Relaxed structures from a DFT study of CH3O adsorbed on Ir(111) precovered with 1.9 (Cp) per nm²

They can include metastable forms and reference structures, such as a clean host or a free molecule. Learned potentials proposed many of the starting structures, and made any amorphous part.

A slab (C16H18Ir150O), relaxed in rev-vdW-DF2 with the first 100 atoms held:
185
Lattice="13.643 0 0 -6.8215 11.8152 0 0 0 27.5" pbc="T T F"
Ir 1.364 0.788 6
Ir 4.093 0.788 6
Ir 6.821 0.788 6
Ir 9.55 0.788 6
Ir 12.279 0.788 6
Ir 0 3.151 6
Ir 2.729 3.151 6
Ir 5.457 3.151 6
Ir 8.186 3.151 6
Ir 10.914 3.151 6
Ir -1.364 5.514 6
Ir 1.364 5.514 6
Ir 4.093 5.514 6
Ir 6.822 5.514 6
Ir 9.55 5.514 6
Ir -2.729 7.877 6
Ir 0 7.877 6
Ir 2.729 7.877 6
Ir 5.457 7.877 6
Ir 8.186 7.877 6
Ir -4.093 10.24 6
Ir -1.364 10.24 6
Ir 1.364 10.24 6
Ir 4.093 10.24 6
Ir 6.822 10.24 6
Ir 0 0 8.228
Ir 2.729 0 8.228
Ir 5.457 0 8.228
Ir 8.186 0 8.228
Ir 10.914 0 8.228
Ir -1.364 2.363 8.228
Ir 1.364 2.363 8.228
Ir 4.093 2.363 8.228
Ir 6.822 2.363 8.228
Ir 9.55 2.363 8.228
Ir -2.729 4.726 8.228
Ir 0 4.726 8.228
Ir 2.729 4.726 8.228
Ir 5.457 4.726 8.228
Ir 8.186 4.726 8.228
Ir -4.093 7.089 8.228
Ir -1.364 7.089 8.228
Ir 1.364 7.089 8.228
Ir 4.093 7.089 8.228
Ir 6.821 7.089 8.228
Ir -5.457 9.452 8.228
Ir -2.729 9.452 8.228
Ir 0 9.452 8.228
Ir 2.729 9.452 8.228
Ir 5.457 9.452 8.228
Ir 0 1.575 10.456
Ir 2.729 1.575 10.456
Ir 5.457 1.575 10.456
Ir 8.186 1.575 10.456
Ir 10.914 1.575 10.456
Ir -1.364 3.938 10.456
Ir 1.364 3.938 10.456
Ir 4.093 3.938 10.456
Ir 6.822 3.938 10.456
Ir 9.55 3.938 10.456
Ir -2.729 6.301 10.456
Ir 0 6.301 10.456
Ir 2.729 6.301 10.456
Ir 5.457 6.301 10.456
Ir 8.186 6.301 10.456
Ir -4.093 8.665 10.456
Ir -1.364 8.665 10.456
Ir 1.364 8.665 10.456
Ir 4.093 8.665 10.456
Ir 6.821 8.665 10.456
Ir -5.457 11.027 10.456
Ir -2.729 11.027 10.456
Ir 0 11.027 10.456
Ir 2.729 11.027 10.456
Ir 5.457 11.027 10.456
Ir 1.364 0.788 12.684
Ir 4.093 0.788 12.684
Ir 6.821 0.788 12.684
Ir 9.55 0.788 12.684
Ir 12.279 0.788 12.684
Ir 0 3.151 12.684
Ir 2.729 3.151 12.684
Ir 5.457 3.151 12.684
Ir 8.186 3.151 12.684
Ir 10.914 3.151 12.684
Ir -1.364 5.514 12.684
Ir 1.364 5.514 12.684
Ir 4.093 5.514 12.684
Ir 6.822 5.514 12.684
Ir 9.55 5.514 12.684
Ir -2.729 7.877 12.684
Ir 0 7.877 12.684
Ir 2.729 7.877 12.684
Ir 5.457 7.877 12.684
Ir 8.186 7.877 12.684
Ir -4.093 10.24 12.684
Ir -1.364 10.24 12.684
Ir 1.364 10.24 12.684
Ir 4.093 10.24 12.684
Ir 6.822 10.24 12.684
Ir 5.456 0.011 14.907
Ir 8.185 0.013 14.898
Ir 4.106 2.349 14.917
Ir 9.537 2.35 14.907
Ir 1.368 2.363 14.893
Ir 6.82 2.36 14.911
Ir 12.277 2.363 14.889
Ir -2.726 4.742 14.917
Ir 0.003 4.745 14.902
Ir 2.731 4.741 14.909
Ir 5.462 4.721 14.899
Ir 8.181 4.722 14.902
Ir -4.074 7.093 14.947
Ir -1.37 7.07 14.934
Ir 1.366 7.086 14.91
Ir 4.083 7.076 14.914
Ir 6.828 7.095 14.898
Ir -5.453 9.447 14.91
Ir -2.738 9.443 14.906
Ir 0.002 9.447 14.9
Ir 2.723 9.444 14.9
Ir 5.466 9.447 14.9
Ir -6.8 11.803 14.909
Ir -4.098 11.802 14.897
Ir 4.092 11.81 14.887
Ir 1.359 3.898 17.046
Ir 9.567 3.93 17.048
Ir -1.369 8.69 17.043
Ir -2.718 11.034 17.043
Ir -0.001 11.001 17.041
Ir -0.007 1.594 17.075
Ir 2.708 1.589 17.066
Ir 10.93 1.568 17.071
Ir -1.362 3.904 17.067
Ir 4.082 3.944 17.05
Ir 5.468 6.293 17.071
Ir 8.164 6.268 17.056
Ir 1.373 8.701 17.142
Ir 4.114 8.686 17.054
Ir 6.791 8.655 17.138
Ir 2.752 11.03 17.066
Ir 5.426 11.047 17.052
Ir 6.823 3.96 17.157
Ir -2.736 6.278 17.194
Ir 0.005 6.29 17.229
Ir -4.091 8.667 17.236
Ir 5.424 1.572 17.27
Ir 8.215 1.563 17.272
Ir 2.762 6.298 17.275
Ir -5.475 11.06 17.27
C 6.834 3.348 19.201
O -2.692 6.366 19.207
C 0.191 7.221 19.249
C 1.383 8.115 19.189
C 8.666 8.37 19.249
C 7.294 8.952 19.186
C 6.058 1.077 19.306
C 7.547 1.058 19.306
C 8.007 2.42 19.278
C 5.636 2.452 19.273
C 2.104 5.833 19.314
C 0.615 5.85 19.296
C 2.561 7.196 19.276
C -4.003 9.422 19.299
C 7.5 10.432 19.273
C -4.735 10.72 19.313
H 8.87 7.362 19.612
H -0.789 7.543 19.604
H 8.113 0.231 19.736
H 5.478 0.265 19.745
H 8.964 2.733 19.694
H 4.684 2.802 19.675
H -2.221 4.396 19.742
H 0.027 5.04 19.729
H 3.518 7.527 19.68
H -3.007 9.307 19.73
H 6.733 11.095 19.675
H 9.686 4.814 19.792
H 2.662 5.008 19.756
H 6.522 8.507 19.826
H 1.386 9.006 19.828
H -4.308 11.621 19.754
H 6.843 4.232 19.85
C -2.935 5.219 19.97
H -2.843 5.489 21.039

A slab (C16H18Ir150O), relaxed in rev-vdW-DF2 with the first 100 atoms held:
185
Lattice="13.643 0 0 -6.8215 11.8152 0 0 0 27.5" pbc="T T F"
Ir 1.364 0.788 6
Ir 4.093 0.788 6
Ir 6.821 0.788 6
Ir 9.55 0.788 6
Ir 12.279 0.788 6
Ir 0 3.151 6
Ir 2.729 3.151 6
Ir 5.457 3.151 6
Ir 8.186 3.151 6
Ir 10.914 3.151 6
Ir -1.364 5.514 6
Ir 1.364 5.514 6
Ir 4.093 5.514 6
Ir 6.822 5.514 6
Ir 9.55 5.514 6
Ir -2.729 7.877 6
Ir 0 7.877 6
Ir 2.729 7.877 6
Ir 5.457 7.877 6
Ir 8.186 7.877 6
Ir -4.093 10.24 6
Ir -1.364 10.24 6
Ir 1.364 10.24 6
Ir 4.093 10.24 6
Ir 6.822 10.24 6
Ir 0 0 8.228
Ir 2.729 0 8.228
Ir 5.457 0 8.228
Ir 8.186 0 8.228
Ir 10.914 0 8.228
Ir -1.364 2.363 8.228
Ir 1.364 2.363 8.228
Ir 4.093 2.363 8.228
Ir 6.822 2.363 8.228
Ir 9.55 2.363 8.228
Ir -2.729 4.726 8.228
Ir 0 4.726 8.228
Ir 2.729 4.726 8.228
Ir 5.457 4.726 8.228
Ir 8.186 4.726 8.228
Ir -4.093 7.089 8.228
Ir -1.364 7.089 8.228
Ir 1.364 7.089 8.228
Ir 4.093 7.089 8.228
Ir 6.821 7.089 8.228
Ir -5.457 9.452 8.228
Ir -2.729 9.452 8.228
Ir 0 9.452 8.228
Ir 2.729 9.452 8.228
Ir 5.457 9.452 8.228
Ir 0 1.575 10.456
Ir 2.729 1.575 10.456
Ir 5.457 1.575 10.456
Ir 8.186 1.575 10.456
Ir 10.914 1.575 10.456
Ir -1.364 3.938 10.456
Ir 1.364 3.938 10.456
Ir 4.093 3.938 10.456
Ir 6.822 3.938 10.456
Ir 9.55 3.938 10.456
Ir -2.729 6.301 10.456
Ir 0 6.301 10.456
Ir 2.729 6.301 10.456
Ir 5.457 6.301 10.456
Ir 8.186 6.301 10.456
Ir -4.093 8.665 10.456
Ir -1.364 8.665 10.456
Ir 1.364 8.665 10.456
Ir 4.093 8.665 10.456
Ir 6.821 8.665 10.456
Ir -5.457 11.027 10.456
Ir -2.729 11.027 10.456
Ir 0 11.027 10.456
Ir 2.729 11.027 10.456
Ir 5.457 11.027 10.456
Ir 1.364 0.788 12.684
Ir 4.093 0.788 12.684
Ir 6.821 0.788 12.684
Ir 9.55 0.788 12.684
Ir 12.279 0.788 12.684
Ir 0 3.151 12.684
Ir 2.729 3.151 12.684
Ir 5.457 3.151 12.684
Ir 8.186 3.151 12.684
Ir 10.914 3.151 12.684
Ir -1.364 5.514 12.684
Ir 1.364 5.514 12.684
Ir 4.093 5.514 12.684
Ir 6.822 5.514 12.684
Ir 9.55 5.514 12.684
Ir -2.729 7.877 12.684
Ir 0 7.877 12.684
Ir 2.729 7.877 12.684
Ir 5.457 7.877 12.684
Ir 8.186 7.877 12.684
Ir -4.093 10.24 12.684
Ir -1.364 10.24 12.684
Ir 1.364 10.24 12.684
Ir 4.093 10.24 12.684
Ir 6.822 10.24 12.684
Ir 2.73 0.015 14.909
Ir 5.46 0.006 14.895
Ir 13.639 0.002 14.887
Ir -1.361 2.385 14.916
Ir 1.377 2.357 14.9
Ir 4.091 2.366 14.911
Ir 6.817 2.361 14.901
Ir 9.554 2.369 14.9
Ir -2.727 4.728 14.909
Ir -0.011 4.721 14.908
Ir 2.74 4.722 14.908
Ir 5.439 4.72 14.916
Ir 8.193 4.723 14.899
Ir -4.077 7.1 14.937
Ir -1.372 7.084 14.898
Ir 1.363 7.102 14.909
Ir 4.092 7.102 14.899
Ir 6.823 7.085 14.89
Ir -5.447 9.448 14.914
Ir -2.743 9.442 14.921
Ir 0.011 9.441 14.913
Ir 2.728 9.45 14.911
Ir 5.442 9.444 14.908
Ir 1.37 11.814 14.898
Ir 4.086 11.812 14.9
Ir 1.354 3.945 17.038
Ir 0.013 6.309 17.045
Ir 2.728 6.287 17.04
Ir -2.72 11.016 17.048
Ir 10.918 1.548 17.059
Ir -0.004 1.554 17.065
Ir 5.487 1.56 17.148
Ir 8.186 1.574 17.069
Ir 9.523 3.917 17.141
Ir 6.844 3.954 17.055
Ir 5.476 6.314 17.07
Ir 8.145 6.308 17.053
Ir -1.363 8.678 17.062
Ir 6.815 8.653 17.07
Ir -5.478 11.041 17.071
Ir -0.021 11.041 17.051
Ir 5.489 11.042 17.052
Ir 2.728 11.059 17.145
Ir -2.728 6.309 17.227
Ir -4.104 8.685 17.186
Ir 2.712 1.554 17.272
Ir -1.348 3.914 17.28
Ir 4.101 3.967 17.276
Ir 1.336 8.663 17.277
Ir 4.122 8.665 17.275
C 4.978 1.862 19.192
C 10.034 4.215 19.188
C 10.206 5.696 19.245
O -4.011 8.712 19.193
C 2.726 10.474 19.194
C 3.603 1.278 19.272
C 2.628 2.334 19.315
C 4.771 3.342 19.271
C 3.362 3.632 19.314
C 11.423 3.663 19.279
C -1.274 4.746 19.315
C -2.041 6.024 19.296
C 1.991 8.193 19.316
C 3.482 8.199 19.316
C 1.544 9.56 19.274
C 3.915 9.57 19.274
H 9.43 6.376 19.601
H -5.191 10.392 19.597
H 3.431 0.277 19.673
H 11.618 2.672 19.691
H 5.539 4.004 19.676
H -1.656 6.95 19.723
H 7.616 8.822 19.728
H 0.587 9.897 19.676
H 4.871 9.915 19.671
H 5.753 1.423 19.831
H 1.636 2.234 19.757
H 9.264 3.764 19.826
H 2.934 4.532 19.759
H -0.28 4.678 19.759
H 1.422 7.375 19.76
H 4.061 7.387 19.757
H 2.722 11.366 19.832
C -5.045 9.325 19.902
H -4.8 9.286 20.981

A slab (C16H18Ir150O), relaxed in rev-vdW-DF2 with the first 100 atoms held:
185
Lattice="13.643 0 0 -6.8215 11.8152 0 0 0 27.5" pbc="T T F"
Ir 1.364 0.788 6
Ir 4.093 0.788 6
Ir 6.821 0.788 6
Ir 9.55 0.788 6
Ir 12.279 0.788 6
Ir 0 3.151 6
Ir 2.729 3.151 6
Ir 5.457 3.151 6
Ir 8.186 3.151 6
Ir 10.914 3.151 6
Ir -1.364 5.514 6
Ir 1.364 5.514 6
Ir 4.093 5.514 6
Ir 6.822 5.514 6
Ir 9.55 5.514 6
Ir -2.729 7.877 6
Ir 0 7.877 6
Ir 2.729 7.877 6
Ir 5.457 7.877 6
Ir 8.186 7.877 6
Ir -4.093 10.24 6
Ir -1.364 10.24 6
Ir 1.364 10.24 6
Ir 4.093 10.24 6
Ir 6.822 10.24 6
Ir 0 0 8.228
Ir 2.729 0 8.228
Ir 5.457 0 8.228
Ir 8.186 0 8.228
Ir 10.914 0 8.228
Ir -1.364 2.363 8.228
Ir 1.364 2.363 8.228
Ir 4.093 2.363 8.228
Ir 6.822 2.363 8.228
Ir 9.55 2.363 8.228
Ir -2.729 4.726 8.228
Ir 0 4.726 8.228
Ir 2.729 4.726 8.228
Ir 5.457 4.726 8.228
Ir 8.186 4.726 8.228
Ir -4.093 7.089 8.228
Ir -1.364 7.089 8.228
Ir 1.364 7.089 8.228
Ir 4.093 7.089 8.228
Ir 6.821 7.089 8.228
Ir -5.457 9.452 8.228
Ir -2.729 9.452 8.228
Ir 0 9.452 8.228
Ir 2.729 9.452 8.228
Ir 5.457 9.452 8.228
Ir 0 1.575 10.456
Ir 2.729 1.575 10.456
Ir 5.457 1.575 10.456
Ir 8.186 1.575 10.456
Ir 10.914 1.575 10.456
Ir -1.364 3.938 10.456
Ir 1.364 3.938 10.456
Ir 4.093 3.938 10.456
Ir 6.822 3.938 10.456
Ir 9.55 3.938 10.456
Ir -2.729 6.301 10.456
Ir 0 6.301 10.456
Ir 2.729 6.301 10.456
Ir 5.457 6.301 10.456
Ir 8.186 6.301 10.456
Ir -4.093 8.665 10.456
Ir -1.364 8.665 10.456
Ir 1.364 8.665 10.456
Ir 4.093 8.665 10.456
Ir 6.821 8.665 10.456
Ir -5.457 11.027 10.456
Ir -2.729 11.027 10.456
Ir 0 11.027 10.456
Ir 2.729 11.027 10.456
Ir 5.457 11.027 10.456
Ir 1.364 0.788 12.684
Ir 4.093 0.788 12.684
Ir 6.821 0.788 12.684
Ir 9.55 0.788 12.684
Ir 12.279 0.788 12.684
Ir 0 3.151 12.684
Ir 2.729 3.151 12.684
Ir 5.457 3.151 12.684
Ir 8.186 3.151 12.684
Ir 10.914 3.151 12.684
Ir -1.364 5.514 12.684
Ir 1.364 5.514 12.684
Ir 4.093 5.514 12.684
Ir 6.822 5.514 12.684
Ir 9.55 5.514 12.684
Ir -2.729 7.877 12.684
Ir 0 7.877 12.684
Ir 2.729 7.877 12.684
Ir 5.457 7.877 12.684
Ir 8.186 7.877 12.684
Ir -4.093 10.24 12.684
Ir -1.364 10.24 12.684
Ir 1.364 10.24 12.684
Ir 4.093 10.24 12.684
Ir 6.822 10.24 12.684
Ir 2.722 0.012 14.936
Ir 5.453 0.013 14.909
Ir 8.184 0.012 14.897
Ir 4.089 2.345 14.944
Ir 9.533 2.35 14.908
Ir -1.361 2.365 14.891
Ir 1.376 2.354 14.916
Ir 6.818 2.362 14.909
Ir -2.731 4.727 14.886
Ir -0.003 4.747 14.909
Ir 2.73 4.733 14.902
Ir 5.46 4.721 14.894
Ir 8.179 4.721 14.902
Ir -4.088 7.106 14.911
Ir -1.354 7.085 14.896
Ir 1.362 7.094 14.912
Ir 4.086 7.087 14.9
Ir 6.824 7.095 14.9
Ir -2.744 9.448 14.91
Ir 0.011 9.448 14.906
Ir 2.712 9.448 14.914
Ir 5.462 9.448 14.902
Ir -5.452 9.451 14.908
Ir -6.798 11.805 14.912
Ir 4.094 11.813 14.889
Ir 1.352 3.932 17.045
Ir 4.079 3.978 17.05
Ir -1.378 8.672 17.037
Ir -2.703 11.021 17.046
Ir -0.001 11.015 17.038
Ir -0.029 1.583 17.071
Ir 10.93 1.573 17.075
Ir -1.377 3.924 17.078
Ir 6.829 3.971 17.137
Ir 9.586 3.95 17.053
Ir -2.731 6.273 17.06
Ir 5.453 6.299 17.069
Ir 8.191 6.27 17.056
Ir 6.788 8.645 17.138
Ir 4.112 8.68 17.053
Ir 2.755 11.043 17.066
Ir 5.431 11.047 17.054
Ir 2.706 1.603 17.186
Ir 5.46 1.572 17.234
Ir 2.749 6.288 17.161
Ir 8.221 1.575 17.273
Ir -0.024 6.283 17.276
Ir -4.08 8.625 17.257
Ir 1.38 8.701 17.265
Ir -5.477 11.027 17.259
O 2.789 1.675 19.206
C 5.652 2.499 19.246
C 6.845 3.391 19.186
C 2.203 6.601 19.201
C 7.292 8.896 19.188
C 6.07 1.127 19.299
C 7.56 1.107 19.314
C 8.02 2.469 19.274
C 0.805 6.065 19.282
C -0.132 7.154 19.304
C 2.041 8.087 19.267
C 8.659 8.299 19.258
C 0.642 8.425 19.301
C -4.001 9.346 19.31
C 7.514 10.373 19.276
C -4.721 10.644 19.311
H 4.674 2.827 19.6
H 1.612 3.338 19.615
H 8.825 7.288 19.636
H 5.47 0.328 19.737
H 0.759 1.778 19.719
H 8.98 2.796 19.677
H 0.586 5.09 19.717
H -1.131 7.086 19.737
H 2.829 8.729 19.663
H 0.241 9.34 19.738
H 6.755 11.042 19.682
H -4.276 11.568 19.687
H 8.125 0.284 19.755
H 6.848 4.285 19.821
H 6.511 8.456 19.819
H -3.01 9.242 19.754
C 1.74 2.272 19.909
H 2.959 6.145 19.853
H 1.969 2.223 20.991

A slab (C16H18Ir150O), relaxed in rev-vdW-DF2 with the first 100 atoms held:
185
Lattice="13.643 0 0 -6.8215 11.8152 0 0 0 27.5" pbc="T T F"
Ir 1.364 0.788 6
Ir 4.093 0.788 6
Ir 6.821 0.788 6
Ir 9.55 0.788 6
Ir 12.279 0.788 6
Ir 0 3.151 6
Ir 2.729 3.151 6
Ir 5.457 3.151 6
Ir 8.186 3.151 6
Ir 10.914 3.151 6
Ir -1.364 5.514 6
Ir 1.364 5.514 6
Ir 4.093 5.514 6
Ir 6.822 5.514 6
Ir 9.55 5.514 6
Ir -2.729 7.877 6
Ir 0 7.877 6
Ir 2.729 7.877 6
Ir 5.457 7.877 6
Ir 8.186 7.877 6
Ir -4.093 10.24 6
Ir -1.364 10.24 6
Ir 1.364 10.24 6
Ir 4.093 10.24 6
Ir 6.822 10.24 6
Ir 0 0 8.228
Ir 2.729 0 8.228
Ir 5.457 0 8.228
Ir 8.186 0 8.228
Ir 10.914 0 8.228
Ir -1.364 2.363 8.228
Ir 1.364 2.363 8.228
Ir 4.093 2.363 8.228
Ir 6.822 2.363 8.228
Ir 9.55 2.363 8.228
Ir -2.729 4.726 8.228
Ir 0 4.726 8.228
Ir 2.729 4.726 8.228
Ir 5.457 4.726 8.228
Ir 8.186 4.726 8.228
Ir -4.093 7.089 8.228
Ir -1.364 7.089 8.228
Ir 1.364 7.089 8.228
Ir 4.093 7.089 8.228
Ir 6.821 7.089 8.228
Ir -5.457 9.452 8.228
Ir -2.729 9.452 8.228
Ir 0 9.452 8.228
Ir 2.729 9.452 8.228
Ir 5.457 9.452 8.228
Ir 0 1.575 10.456
Ir 2.729 1.575 10.456
Ir 5.457 1.575 10.456
Ir 8.186 1.575 10.456
Ir 10.914 1.575 10.456
Ir -1.364 3.938 10.456
Ir 1.364 3.938 10.456
Ir 4.093 3.938 10.456
Ir 6.822 3.938 10.456
Ir 9.55 3.938 10.456
Ir -2.729 6.301 10.456
Ir 0 6.301 10.456
Ir 2.729 6.301 10.456
Ir 5.457 6.301 10.456
Ir 8.186 6.301 10.456
Ir -4.093 8.665 10.456
Ir -1.364 8.665 10.456
Ir 1.364 8.665 10.456
Ir 4.093 8.665 10.456
Ir 6.821 8.665 10.456
Ir -5.457 11.027 10.456
Ir -2.729 11.027 10.456
Ir 0 11.027 10.456
Ir 2.729 11.027 10.456
Ir 5.457 11.027 10.456
Ir 1.364 0.788 12.684
Ir 4.093 0.788 12.684
Ir 6.821 0.788 12.684
Ir 9.55 0.788 12.684
Ir 12.279 0.788 12.684
Ir 0 3.151 12.684
Ir 2.729 3.151 12.684
Ir 5.457 3.151 12.684
Ir 8.186 3.151 12.684
Ir 10.914 3.151 12.684
Ir -1.364 5.514 12.684
Ir 1.364 5.514 12.684
Ir 4.093 5.514 12.684
Ir 6.822 5.514 12.684
Ir 9.55 5.514 12.684
Ir -2.729 7.877 12.684
Ir 0 7.877 12.684
Ir 2.729 7.877 12.684
Ir 5.457 7.877 12.684
Ir 8.186 7.877 12.684
Ir -4.093 10.24 12.684
Ir -1.364 10.24 12.684
Ir 1.364 10.24 12.684
Ir 4.093 10.24 12.684
Ir 6.822 10.24 12.684
Ir 0 0.031 14.936
Ir 8.186 0.011 14.908
Ir 10.913 0.014 14.901
Ir 6.839 2.35 14.914
Ir 1.367 2.364 14.88
Ir 4.102 2.365 14.884
Ir 9.547 2.362 14.912
Ir 12.269 2.351 14.912
Ir 0 4.727 14.89
Ir 5.451 4.738 14.898
Ir 8.184 4.723 14.899
Ir 10.901 4.728 14.889
Ir -4.096 7.1 14.897
Ir -1.363 7.111 14.916
Ir 1.372 7.083 14.9
Ir 4.086 7.09 14.913
Ir 6.812 7.088 14.899
Ir -0.01 9.445 14.91
Ir 2.741 9.447 14.91
Ir -5.457 9.452 14.898
Ir -2.725 9.452 14.91
Ir 5.441 9.454 14.917
Ir -4.073 11.802 14.903
Ir -1.369 11.806 14.898
Ir 2.701 4.734 14.965
Ir 2.778 1.564 17.048
Ir -1.386 3.986 17.019
Ir 1.353 8.668 17.042
Ir 0.015 11.031 17.043
Ir 2.726 11.015 17.043
Ir 0.035 1.564 17.133
Ir 5.45 1.592 17.068
Ir 1.355 3.9 17.132
Ir 4.101 3.9 17.058
Ir 6.792 3.951 17.054
Ir 9.543 3.974 17.145
Ir -2.735 6.281 17.053
Ir -0.007 6.285 17.064
Ir 5.483 6.286 17.147
Ir 8.179 6.304 17.069
Ir 6.844 8.678 17.054
Ir -5.476 11.036 17.052
Ir 5.475 11.037 17.077
Ir -4.124 8.651 17.151
Ir 8.161 1.573 17.284
Ir 10.931 1.577 17.253
Ir 2.709 6.279 17.278
Ir -1.347 8.636 17.28
Ir 4.101 8.697 17.278
Ir -2.734 11.044 17.273
O 0.48 2.816 18.85
C 9.56 3.384 19.191
C 4.966 6.588 19.192
C -3.605 8.939 19.196
C 8.833 1.101 19.32
C 10.323 1.114 19.308
C 8.38 2.466 19.279
C 10.754 2.485 19.258
C 3.583 6.022 19.275
C 2.621 7.09 19.32
C 4.776 8.07 19.271
C -2.223 8.369 19.275
C 3.371 8.378 19.318
C -1.26 9.438 19.317
C -3.413 10.421 19.274
C -2.008 10.727 19.315
H 2.244 1.9 19.544
H 11.721 2.831 19.626
H 10.911 0.303 19.74
H 7.426 2.802 19.686
H 3.4 5.024 19.677
H -2.039 7.372 19.678
H 5.554 8.724 19.67
H -4.189 11.075 19.674
H 8.27 0.28 19.766
H 9.558 4.275 19.83
H 5.737 6.141 19.832
H 1.628 7.001 19.761
H -4.374 8.492 19.837
H 2.955 9.283 19.764
H -0.267 9.354 19.76
H -1.591 11.635 19.753
C 1.295 2.341 19.915
H 0.739 1.572 20.478
H 1.536 3.191 20.578
